Simulation summary

Formula	Case	Functional	Remark	Areal density of O(film)–Sr(electrode) contacts [per nm²]	Minimum O(film)–Sr(electrode) interatomic distance d_min [Å]	Mean contact distance d(O_film–Sr_electrode) [Å]	Areal density of Zr(film)–Sr(electrode) contacts [per nm²]	Minimum Zr(film)–Sr(electrode) interatomic distance d_min [Å]	Mean contact distance d(Zr_film–Sr_electrode) [Å]
a shorted capacitor of polar (Pca21) Hf0.5Zr0.5O2 (001) between SrO-ended SrVO3(001) electrodes	8 cation planes thick, ordered alloy, cubic perovskite SrVO3 strained to fit the film, abrupt single-domain model, polarization counted from cubic fluorite, at the interface that the polarization points away from	r²SCAN+rVV10	not checked against measurements; the electrode is strained by up to 6.8%	15.1	2.46	2.50	15.1	3.70	3.97